Simulation summary

crystal; symmetry; case; method; remark; result
Ag₂PdO₂; #71; under biaxial strain of -1% in the (010) plane; DFT-PBEsol; without LO-TO splitting; ω_max(Γ) 483 cm^-1
Rb2PbHfSe4; P1; -; DFT (r2SCAN); -; heat of formation -1.33 eV atom⁻¹
Sn₃Ge₃Cl₁₆; #1; +1.5% axial strain in the [100] direction; rVV10; doubtful; CBM effective mass 3.15 mₑ
Ta3TiMn8W4; Pm-3m; -; BLYP; -; density of states within about 0.4 eV of the Fermi energy 0.967 states/eV per atom